Crystal; Space group; Method; Result; observed
La3Zn4Sn2; C2/m; r2SCAN meta-GGA; states at Fermi level with spin-orbit coupling 0.45 per eV per atom; -
AlZnB; P-3m1, no. 164; r2SCAN meta-GGA; "permittivity at 633 nm (ε1) -23; permittivity at 633 nm (ε2) 25"; -
ordered Hf₁.₅Ti₀.₅Rh; P4mm, no. 99; r2SCAN meta-GGA; "shear modulus 65.2 GPa; Young's modulus 172 GPa; Poisson ratio 0.32; density 12.3 g/cm³; hydrostatic bulk modulus 159 GPa; universal anisotropy index 0.25"; -
SnAg₈Se₆; Pmn2₁, no. 31; r2SCAN meta-GGA; "shear modulus 12.3 GPa; Young's modulus 33.5 GPa; Poisson ratio 0.36; density 6.94 g/cm³; hydrostatic bulk modulus 41.1 GPa; universal anisotropy index 0.34"; density = 7.072 g/cm³ (orthorhombic, calculated from lattice parameters, X-ray)
Bi₂Au₃RbCs₂; R-3m, no. 166; HSE06 hybrid DFT; "computed least direct gap 1.85 eV; computed band gap with spin-orbit coupling 1.31 eV; computed least direct gap with spin-orbit coupling 1.80 eV"; -
SrRhIrO6; P312; r2SCAN meta-GGA; volume 13.9 Å³ per atom; -
TaRb₂OCl₅; I4mm, no. 107; HSE06 hybrid DFT; computed band gap 3.91 eV; -
RhVSe4; Pmn21; r²SCAN+rVV10; "nearest neighbours (V–Se) 2.32 Å; nearest neighbours (Rh–Se) 2.46 Å"; -
C₁₀H₁₀N₂O; P-1, no. 2; r²SCAN+rVV10; "field gradient Vzz (O) -13.6 ×10²¹ V/m²; field gradient's asymmetry (O) 0.43; quadrupole coupling size (O) 8.44 MHz; highest NQR line (O) 2.45 MHz"; -
Cr₆HfGe₆; Amm2, no. 38; r2SCAN meta-GGA; "elastic constant (C44) 88.6 GPa; elastic constant (C55) 86.3 GPa; elastic constant (C66) 87.6 GPa"; -
InRh₅Y₂Ge₂; P4/mbm, no. 127; r2SCAN meta-GGA; "interband ε2 (3 eV) 10; interband ε2 (5 eV) 8.9"; -
Au₂CdI₄; I-4, no. 82; r²SCAN+rVV10; "electron density of states mass 0.19 m_e; effective density of conduction states at 300 K 2e+18 per cm³; distance to the next conduction band 1.65 eV; hole mass 1.0 m_e; hole density of states mass 2.2 m_e; effective density of valence states at 300 K 8.1e+19 per cm³"; -